At the LDA level, an arsenic substitutional on sulfur (6-fold site) in ordered Rb0.5K0.5AuS (#38) (1 out of 8) shows a total spin magnetic moment of the cell of 0.997 Bohr magnetons and a max. atomic spin moment ms of 0.240 Bohr magnetons.
According to SCAN+rVV10, neutral interstitial iron in Rb2MgFeH6 (#164) (supercell of 60 atoms) has a total spin magnetic moment of the cell of 4 Bohr magnetons and a max. atomic spin moment ms of 2.745 Bohr magnetons.
According to r2SCAN+rVV10, a neutral vacant tin site in Sr2PbSnO6 (#14) (supercell of 40 atoms) has a total spin magnetic moment of the cell of 4 Bohr magnetons and a max. atomic spin moment ms of 0.664 Bohr magnetons.
At the DD-r2SCANH level, a rhenium substitutional on scandium in hexagonal delafossite ScCuO2 (12.5% Re substitution) shows a total spin magnetic moment of the cell of 2 Bohr magnetons and a max. atomic spin moment ms of 1.809 Bohr magnetons.
According to r2SCANh, a neutral vacant sulfur site (site 1 of 3) in ordered W0.25Mo0.75S1.5Te0.5 (#187) (supercell of 36 atoms) (remark: doubtful: the moment doesn't fit the electron count, so bands are partly filled on this k-mesh) has a total spin magnetic moment of the cell of 0.500 Bohr magnetons and a max. atomic spin moment ms of 0.209 Bohr magnetons.
At the OFR2 level, a lanthanum substitutional on barium (10-fold site) in Ba2V3O9 (#4) (1 out of 4) shows a total spin magnetic moment of the cell of 3 Bohr magnetons and a max. atomic spin moment ms of 1.407 Bohr magnetons.
According to r2SCAN, a platinum substitutional on vanadium in tetragonal LaVO4 (12.5% Pt substitution) has a total spin magnetic moment of the cell of 1 Bohr magnetons and a max. atomic spin moment ms of 0.344 Bohr magnetons.
At the PBEsol level, a neutral Br interstitial in CsSnFBr2 (P-1) (30-atom cell) (remark: doubtful: it relaxed to a cell whose proportions differ from the given one's by over 8%) shows a total spin magnetic moment of the cell of 1 Bohr magnetons and a max. atomic spin moment ms of 0.157 Bohr magnetons.